Formula; System; Method; Remark; Result
amorphous Al2O3 surface with an OH density of 7.2 nm⁻²; "reaction FC6H4NH2* → FC6H4NH2 at a full inhibitor layer of FC6H4NH2 (bound by FC6H4NH2 + OH* → C6H5NF* + H2O; 3.6 per nm²), 1.11 nm² cell"; HSE06-D3(BJ)//r2SCAN+rVV10; "r2SCAN+rVV10 missed its lab check on layers' densities and losses; one patch of a glass that a learned potential made; the slab has a lower form"; ΔE_rxn to the separated products 1.52 eV
clean (001) surface of C54-type TiSi2; "reaction Ru(tmm)(CO)3 → Ru(tmm)(CO)2* + CO* (Ru(tmm)(CO)3 = tricarbonyl(trimethylenemethane)ruthenium) at a full inhibitor layer of acetylacetone (enol) (bound by Hacac → C5H7O2* + H*; 2.6 per nm²), 1.57 nm² cell"; r2SCAN+rVV10; "not checked against measurements; other bonds change too; the inhibitors move aside, over an unknown barrier; the slab has a lower form"; ΔEr for forming the adsorbed products from the non-interacting reactants 1.27 eV
formation of Ru(CH3C(O)CHC(CH2)O)(acac)2* + H* from Ru(acac)3* on Ru(0001); acac: acetylacetonate; optB88-vdW//rev-vdW-DF2; "this method puts whole depositions too far uphill; an adsorbed state has a lower form, perhaps behind a barrier; close to its periodic image, so may depend on the cell's size"; ΔE_rxn (species adsorbed separately) -1.65 eV
elementary step C2H4* + O* → CH2CH* + OH* on Mo(111); -; optB88-vdW//rev-vdW-DF2; not checked against measurements; ΔE_rxn (species adsorbed separately) 0.53 eV
Cu2O(100) with 5.6 bridging OH/nm² (model of native copper oxide); "reaction RuCpEt(CO)2 → C9H9O2Ru* + H* (by C-H scission; RuCpEt(CO)2 = dicarbonyl(cyclopentadienyl)(ethyl)ruthenium), 1.43 nm² cell"; HSE06-D3(BJ)//r2SCAN+rVV10; not checked against measurements; reaction energy with the products still adsorbed and the surface annealed, referenced to the separated reactants -0.82 eV
clean (110) surface of tungsten; "reaction C4H7O* → C3H7* + CO* at a full inhibitor layer of butanoic acid (bound by nPrCOOH → C4H7O* + O* + ½ H2; 4.0 per nm²), 1.48 nm² cell"; RPBE//r2SCAN+rVV10; "r2SCAN+rVV10 missed its lab check on layers' densities and losses; the products may lie far above their lowest places"; reaction energy with products adsorbed 1.86 eV
methylated a-SiO2 representing SiOCH, with surface densities of 2.8 nm⁻² for Si-CH3 and 1.4 nm⁻² for OH; reaction O-H* + GeH4 → O-GeH3* + H2, 1.45 nm² cell; optB88-vdW//r2SCAN+rVV10; "not checked against measurements; one patch of a glass that a learned potential made; the slab may have a lower form"; "ΔEr for forming the adsorbed products from the non-interacting reactants -0.50 eV; overall reaction energy, separated reactants to separated products -0.41 eV; desorption energy of the gaseous by-product 0.09 eV"
clean TiN(100) surface; "reaction [C6H6N]* + TiCl4 → Cl* + [C6H6N]TiCl3 at a full inhibitor layer of aniline (bound by aniline → C6H6N* + ½ H2; 4.5 per nm²), 1.78 nm² cell"; optB88-vdW//r2SCAN+rVV10; not checked against measurements; overall reaction energy, separated reactants to separated products 0.32 eV
hydrogenated amorphous silicon carbide (a-SiC:H, 42 at.% H, Si40C44H60 cell); reaction Si-Si + NH3 → Si-NH2 + H-Si of one molecule with one Si-Si bond, at one 2.39 Å bond picked for a low transition state, with the attacked Si bonded to 2 C and 2 Si, and the leaving Si to 1 H, 2 C and 1 Si at angles of 98°, 116° and 116° to the bond; r2SCAN+rVV10; "this method missed its lab check on reaction energies; the glass is a bond-switching model"; ΔE_rxn (vs. free molecule + empty glass, negative = favourable) -0.09 eV
the reaction AlCpI2* → AlCpI* + I* on Al-terminated Al3Ta(110); -; r2SCAN+rVV10//rev-vdW-DF2; this method puts whole depositions too far uphill; ΔE_rxn (species adsorbed separately) 0.31 eV
NH2/NH-terminated amorphous Si3N4 (4.3 NH2/nm², 4.3 NH/nm²); "reaction Ru(dmbd)(CO)3 → Ru(dmbd)(CO)2* + CO (Ru(dmbd)(CO)3 = tricarbonyl(2,3-dimethylbutadiene)ruthenium) at a full inhibitor layer of acetic acid (bound by AcOH + NH2* → C2H3O2* + NH3; 4.3 per nm²), less one molecule per cell,, 1.16 nm² cell"; optB88-vdW//r2SCAN+rVV10; "not checked against measurements; its edge-sharing tetrahedra may be unusually reactive; one patch of a glass that a learned potential made; the slab has a lower form"; ΔEr for forming the adsorbed products from the non-interacting reactants 0.21 eV
Si(100)-2×1:H, with a single H on every dimer atom; reaction Si-H* + MoO2Cl2 → Si-Cl* + MoHO2Cl, 1.18 nm² cell; HSE06-D3(BJ)//r2SCAN+rVV10 with a ωB97M-V cluster correction; not checked against measurements; "ΔEr for forming the adsorbed products from the non-interacting reactants -0.28 eV; overall reaction energy, separated reactants to separated products 0.31 eV; desorption energy of the gaseous by-product 0.58 eV"
the reaction Al(CH3CH(CH2)CH3)2(acac)* → Al(CH3CH(CH2)CH3)2* + acac* on Al/Sc-terminated Al3Sc(111); acac: acetylacetonate; optB88-vdW//rev-vdW-DF2; this method puts whole depositions too far uphill; ΔE_rxn (species adsorbed separately) -0.24 eV
the reaction cyclo[CH(SiI2)CHCHCHCH]* → cyclo[CH(SiI)CHCHCHCH]* + I* on Si-terminated NiSi2(111); -; rev-vdW-DF2; not checked against measurements; ΔE_rxn (species adsorbed separately) -0.04 eV
amorphous TiO2 surface with an OH density of 4.1 nm⁻²; "reaction [C4H12NSi]* + Ru(tmm)(CO)3 → [C4H12NSi]Ru(tmm)(CO)2* + CO (Ru(tmm)(CO)3 = tricarbonyl(trimethylenemethane)ruthenium) at a full inhibitor layer of bis(dimethylamino)dimethylsilane (bound by SiMe2(NMe2)2 + H* → SiC4H12N* + C2H7N; 2.0 per nm²), 1.46 nm² cell"; HSE06-D3(BJ)//r2SCAN+rVV10; "not checked against measurements; one patch of a glass that a learned potential made"; "ΔEr for forming the adsorbed products from the non-interacting reactants 0.45 eV; overall reaction energy, separated reactants to separated products 0.66 eV"
the reaction chain-C6* → CCCC* + C2* on Si-terminated Mo3Si(110); chain-C6: a chain of bare carbon atoms; rev-vdW-DF2; not checked against measurements; ΔE_rxn (species adsorbed separately) 0.09 eV
reaction Ru(Me-amd)2(CO)* → Ru(Me-amd)2* + CO* on Al-terminated RuAl(100); Me-amd: N,N'-dimethylacetamidinate; optB88-vdW//rev-vdW-DF2; this method puts whole depositions too far uphill; ΔE_rxn (species adsorbed separately) 1.61 eV
the reaction CCH2CH2C* → 2 CH2C* on Ir(111); -; rev-vdW-DF2; not checked against measurements; ΔE_rxn (species adsorbed separately) 0.07 eV
amorphous WO3 with an OH density of 4.1 nm⁻², as a model of native W oxide; reaction O-H* + RuO4 → O-RuO3(OH)*, 1.46 nm² cell; optB88-vdW//r2SCAN+rVV10; "not checked against measurements; one patch of a glass that a learned potential made; the product isn't quite the equation's"; ΔEr for forming the adsorbed products from the non-interacting reactants 0.25 eV
reaction SiCl3(a) → SiCl2(a) + Cl(a) on δ-Ni2Si(100), Ni termination, b < a < c axis convention; -; RPBE//rev-vdW-DF2; not checked against measurements; ΔE_rxn (species adsorbed separately) -0.03 eV
elementary step Rh(C2H5)Cl2* + H* → RhCl2* + C2H6* on Rh(111); -; RPBE//rev-vdW-DF2; this method puts whole depositions too far uphill; ΔE_rxn (species adsorbed separately) -0.35 eV
reaction Ni(iPr-dad)2* → Ni(iPr-dad)* + iPr-dad* on Ni/Si-terminated NiSi(111); iPr-dad: 1,4-diisopropyl-1,4-diazabutadiene; RPBE//rev-vdW-DF2; "this method puts whole depositions too far uphill; the surface itself rearranges"; ΔE_rxn (species adsorbed separately) -3.90 eV
reaction Al(CH3)(Cp)* → Al(CH3)* + (Cp)* on Al/Ni-terminated NiAl(110); -; RPBE//rev-vdW-DF2; this method puts whole depositions too far uphill; ΔE_rxn (species adsorbed separately) 0.10 eV
reaction MoCpN* → Mo(Cp)* + N* on Mo/N-terminated β-Mo2N(001); -; r2SCAN+rVV10//rev-vdW-DF2; this method puts whole depositions too far uphill; ΔE_rxn (species adsorbed separately) 0.11 eV
the reaction AlHF2* → AlHF* + F* on Al/Ir-terminated IrAl(110); -; RPBE//rev-vdW-DF2; "this method puts whole depositions too far uphill; a bond is so stretched that an adsorbate may be little more than its pieces"; ΔE_rxn (species adsorbed separately) 0.90 eV
the reaction SiBrCl2* → SiBrCl* + Cl* on Si-terminated TiSi(210) (axes b < c < a); -; r2SCAN+rVV10//rev-vdW-DF2; not checked against measurements; ΔE_rxn (species adsorbed separately) -0.07 eV
amorphous HfO2 surface with an OH density of 6.7 nm⁻²; reaction O-H* + PH2(tBu) → O-PH(tBu)* + H2 (PH2(tBu) = (tert-butyl)phosphine), 1.19 nm² cell; optB88-vdW//r2SCAN+rVV10; "not checked against measurements; one patch of a glass that a learned potential made; other bonds change too"; overall reaction energy, separated reactants to separated products 0.22 eV
the reaction Ta(HBr)(NH)Br3* → Ta(NH)Br3* + HBr* on N-terminated ε-TaN(10-11); -; RPBE//rev-vdW-DF2; this method puts whole depositions too far uphill; ΔE_rxn (species adsorbed separately) -0.90 eV
SiH2F* → SiHF* + H* on Co/Si-terminated CoSi(100); -; rev-vdW-DF2; not checked against measurements; ΔE_rxn (species adsorbed separately) 0.25 eV
elementary step Co(CH2CCH2)(CO)* + * → Co(CH2CCH2)* + CO* on Co(0001); -; optB88-vdW//rev-vdW-DF2; this method puts whole depositions too far uphill; ΔE_rxn (species adsorbed separately) 0.33 eV